r2SCAN run on a-In-Zn-O (cation ratio In:Zn = 1:2), In atom (bonded to 5 O; to 6 O without the defect; 3.68 Å from the defect) at interstitial H (charge -1; as H on metal; nearest metals Zn at 1.6 Å, Zn at 1.8 Å, Zn at 2.5 Å, In at 2.9 Å and Zn at 3.3 Å) (remark: such values missed their lab check, which had only other elements; a learned potential made the glass; usually not the lowest form at this charge) finished: C_Q (e²qQ/h) of ¹¹⁵In = 275 MHz, asymmetry parameter of the nuclear quadrupole interaction = 0.74